Computed values

compound  symmetry  case  theory  remark  result
In2Te5(I)  Cc  (023) surface  r2SCAN+rVV10  may be polar  E_surf 0.34 J m-2
Cs5V2Se6  C2/m  -  PBEsol  -  shear modulus of elasticity 5 GPa; Young's modulus E 13 GPa
rhombohedral Ga2ZnLi4  R-3m  -  r2SCAN  -  ΔHf -0.28 eV atom⁻¹
orthorhombic AlTi6C4  Cmcm  -  r2SCAN  -  ΔHf -0.84 eV atom⁻¹
orthorhombic CsAsOF2  P212121  temperature: 300  Boltzmann equation in PET-MAD, on a structure that the potential relaxed and DFT didn't  -  off-diagonal fraction κOD/κL at 300 K (phonon Boltzmann transport, MLFF) 27.92 %; four-phonon scattering rate normalized to the total rate for heat-carrying phonons at 300 K (BTE with MLP force constants) 13.4 %; mean free path above which phonons carry half of the heat at 300 K (Boltzmann transport, machine-learned potential) 3.0 nm; lattice thermal conductivity along the a axis at 300 K from the Boltzmann transport equation with a machine learning interatomic potential 0.47 W m⁻¹ K⁻¹; lattice thermal conductivity along the b axis at 300 K from the Boltzmann transport equation with a machine-learning potential 1.12 W m⁻¹ K⁻¹; c-axis phonon thermal conductivity κph at T = 300 K (Boltzmann transport equation, MLFF) 0.94 W m⁻¹ K⁻¹
orthorhombic IrW3B3  Cmcm  -  time-dependent r2SCAN  -  position of the main maximum of −Im(1/ε) in TD-DFT 27.6 eV
trigonal NbGaLaLiN4  P31  -  r2SCAN with independent particles and HSE06's gap, at long wavelengths  -  zero-frequency birefringence at the independent-particle level 0.006; index of refraction n(λ → ∞) at the independent-particle level 2.48
tetragonal GaPdNa6K2  P4/nmm  -  r2SCAN, from the optical spectrum  -  plasma frequency ωp of the free electrons 3.99 eV